[r²SCAN] KHAs2O6 (space group P21/c): VB1–VB2 splitting = 0.00 eV
[r²SCAN] Y2RuIrZn (space group Imm2): unscreened Drude ħω_p = 3.87 eV, lowest principal unscreened plasma frequency = 3.40 eV, position of the lowest plasmon resonance = 13.00 eV, localised surface plasmon Q factor (−ε1/ε2) for 633 nm light = 0.01, αs (opaque sample) = 44 %, fraction of daylight transmitted by a 10-nm-thick film = 30 %
[r²SCAN+rVV10] NaCu3ZrTe4 (space group P-43m): mean atomic volume = 28 Å³ per atom
[r²SCAN] SrCuAsSe3 (space group P21/m): modulus of hydrostatic compression = 42.9 GPa